First-principles data

1. Ru (ruthenium) [P6$_3$/mmc, No. 194], hop of a single Hf impurity into an adjacent Ru vacancy, 2.64 Å jump with fractional vector 0.33, 0.67, 0.5: LAK + a wind-force scattering model (remark: the same calculation in r2SCAN missed its lab check; its sign is often wrong in transition metals) K (= Z*$_w$·ρ, j ∥ jump direction, negative along the electron flow) 92 μΩ cm
2. Ir [Fm-3m], jump of one solute Zn atom into a neighboring Ir vacancy, 2.72 Å jump with fractional vector 0, 0.5, 0.5: RPBE + a wind-force scattering model (remark: the same calculation in r2SCAN missed its lab check; its sign is often wrong in transition metals) K (= Z*$_w$·ρ, j ∥ jump direction, negative along the electron flow) 30 μΩ cm